Simulation summary

We ran DFT (r2SCAN) on MgAg2In [Fm-3m] and found that its density of states within about 0.2 eV of the Fermi energy is 0.198 states/eV per atom and its average electron speed at the Fermi level is 14.65 10⁵ m/s.

We ran PET-OMat-S (machine-learned potential) on As3 Ga2 In4 P3 [#8] and found that its Hill shear modulus is 31.36 GPa, its E$_{VRH}$ is 79.35 GPa, its VRH Poisson's ratio is 0.265, its estimated Vickers hardness (empirical correlation) is 4.735 GPa, its longitudinal sound velocity v$_l$ (polycrystalline) is 4.485 km s⁻¹ and its polycrystalline transverse sound velocity is 2.535 km s⁻¹.